Calculated properties

Within PBEsol, the (110) surface of B2 RuTi (Pm-3m) (10.9 Å film) (remark: doubtful: it includes the strain energy of another functional's geometry) is found to have a surface formation energy of 2.8 J/m2.

the TaNb(010) surface (No. 65) (4.6 Å film) was studied in PBE (remark: doubtful: it includes the strain energy of another functional's geometry), where its surface formation energy equals 2.2 J/m2.

Within WC, the niobium(001) surface (9.8 Å film) (remark: doubtful: it includes the strain energy of another functional's geometry) is found to have a surface formation energy of 2.6 J/m2. When Nb (Im-3m) is measured, the mean surface energy is 2.1 J/m² (high temperature, printed temperature unit doubtful).

the zirconium titanate(100) surface (No. 12) (10.1 Å film) was studied in PBEsol, where its surface formation energy equals 1.2 J/m2.

the Fe2CoPt(010) surface (No. 71) (4.3 Å film) was studied in EAM (force field), where its surface formation energy equals 2.4 J/m2.

the Bi3SbSeTe5(010) surface (No. 8) (4.3 Å film) was studied in PBEsol, where its surface formation energy equals 0.3 J/m2.

Within PET-OMAD-S (machine-learned potential), the SnGeSb2Te5(010) surface (No. 8) (6.2 Å film) is found to have a surface formation energy of 0.1 J/m2.

Within LDA, the (100) surface of TiPtSi2 (Pmn21) (5.4 Å film) (remark: doubtful: it includes the strain energy of another functional's geometry) is found to have a surface formation energy of 2.1 J/m2.

the SnCSi6(11-20) surface (No. 160) (7.5 Å film) was studied in PBEsol, where its surface formation energy equals 0.9 J/m2.

the Mg2SnSiN4(100) surface (No. 82) (11.8 Å film) was studied in PBE (remark: doubtful: it includes the strain energy of another functional's geometry), where its surface formation energy equals 2.8 J/m2.

Within PBE, the (100) surface of InAl2PAs2 (Imm2) (4.1 Å film) is found to have a surface formation energy of 0.5 J/m2.

Within PBEsol, the calcium nitride hydride(10-10) surface (No. 164) (9.0 Å film) is found to have a surface formation energy of 0.9 J/m2.

the Al2PAs(11-20) surface (No. 160) (3.9 Å film) was studied in PBE+D3(BJ) (remark: doubtful: it includes the strain energy of another functional's geometry), where its surface formation energy equals 0.9 J/m2.

the Ba3Al3SiGe2(10-10) surface (No. 155) (4.4 Å film) was studied in PBEsol (remark: doubtful: it includes the strain energy of another functional's geometry), where its surface formation energy equals 0.8 J/m2.

Within PBE, the (110) surface of Pt (Fm-3m) (6.9 Å film) (remark: doubtful: it includes the strain energy of another functional's geometry) is found to have a surface formation energy of 1.8 J/m2. Experimentally, Pt (Fm-3m) has a mean surface energy of 2.28 J/m² (polycrystal).

Within r2SCAN, the (001) surface of ThPd (Pnma) (5.8 Å film) is found to have a surface formation energy of 1.4 J/m2.

The (11-20) surface of In2PSb (P3m1) (8.9 Å film) was studied in PBE, where its surface formation energy equals 0.3 J/m2.

Within MACE-MPA-0 (machine-learned potential), the titanium dioxide-II(001) surface (No. 60) (7.4 Å film) is found to have a surface formation energy of 0.9 J/m2. In experiments on TiO2 (rutile, P42/mnm), the mean surface energy is 2.2 J/m² (surface enthalpy).

the face-centered cubic titanium(110) surface (22.9 Å film) was studied in LDA (remark: doubtful: it includes the strain energy of another functional's geometry), where its surface formation energy equals 2.2 J/m2. Measurements on Ti (phase not stated) find a mean surface energy of 1.69 J/m² (at melting point).

the bcc indium(001) surface (11.5 Å film) was studied in revPBE (remark: doubtful: it includes the strain energy of another functional's geometry), where its surface formation energy equals 0.3 J/m2. Experiment gives In (I4/mmm) a mean surface energy of 0.63 J/m² (generally measured just below melting point).

Within r2SCAN, the GaAlB2N4(11-20) surface (No. 156) (7.2 Å film) (remark: doubtful: it includes the strain energy of another functional's geometry) is found to have a surface formation energy of 0.9 J/m2.

The (010) surface of BaAl2Si2 (Pnma) (6.4 Å film) was studied in PBE, where its surface formation energy equals 0.8 J/m2.

The (100) surface of Mg2SnO4 (Pbam) (13.0 Å film) was studied in SevenNet-0 (machine-learned potential), where its surface formation energy equals 1.4 J/m2.

Within PET-OMAD-S (machine-learned potential), the (010) surface of GeSiN2O (Cm) (6.0 Å film) is found to have a surface formation energy of 1.9 J/m2.